DFT results

crystal	symmetry	case	functional	remark	computed E$_{gap}$ [eV]	observed
γ-MoC	P-6m2	+1.5% biaxial strain in the (0001) plane, other dimensions held	hybrid DFT (HSE06)	-	0.0	unstrained MoC (NaCl type, Fm-3m): band gap 0 eV (a metal, no gap)
rhombohedral Ta$_{5}$CN$_{4}$	R$\bar{3}$m	-	hybrid DFT (HSE06)	-	0.0	-
tetragonal Rb$_{2}$MgMnF$_{6}$ (rubidium magnesium manganese fluoride)	P4/mmm	-	hybrid DFT (HSE06)	not the ground state	5.1	-
triclinic C$_{8}$H$_{6}$N$_{2}$O$_{2}$Te$_{4}$	P$\bar{1}$	at 4 GPa	rVV10	doubtful: the cell isn't fully relaxed	0.0	-
Ga6Al2Se5S3	P3m1	at 1 GPa	HSE06+D3	-	1.7	-
rhombohedral NbSnS$_{2}$Se$_{2}$	R3m	at 3 GPa	MS-B86bl	-	0.0	-
cubic Ag$_{15}$P$_{4}$S$_{16}$Cl$_{3}$	I$\bar{4}$3d	+3% biaxial strain in the (110) plane	r2SCANh	-	2.3	-
tetragonal ordered Mg$_{0.4}$Zn$_{0.6}$S	I$\bar{4}$m2	on the lattice of Mg2Cd3S5	DFT (r2SCAN)	-	2.4	-